Relaxed structures from a DFT study of the gas-phase ligand exchange PtH2(MeCp)(CH3) + BH3 → PtH3(MeCp) + BH2CH3

They can include metastable forms and fragments. Learned potentials proposed many of the starting structures.

The reactants' complex (1 B, 7 C, 15 H and 1 Pt atoms, singlet), relaxed in ωB97X-D3(BJ):
24
pbc="F F F"
Pt 0.868 0.03 -0.286
C 0.184 -1.294 -1.71
H 0.903 -2.102 -1.895
H -0.016 -0.763 -2.652
H -0.745 -1.735 -1.323
C -2.461 0.5 -0.397
H -3.281 1.196 -0.159
H -2.695 -0.473 0.059
H -2.427 0.373 -1.488
C -1.161 1.032 0.125
C -0.566 0.728 1.374
H -0.964 0.04 2.118
C 0.667 1.474 1.49
H 1.346 1.446 2.341
C 0.827 2.238 0.312
H 1.659 2.904 0.086
C -0.27 1.93 -0.569
H -0.456 2.38 -1.544
H 1.833 -1.18 0.163
H 2.074 0.041 -1.257
B 1.181 -2.051 1.196
H 0.045 -2.393 0.989
H 2.03 -2.811 0.784
H 1.423 -1.507 2.244
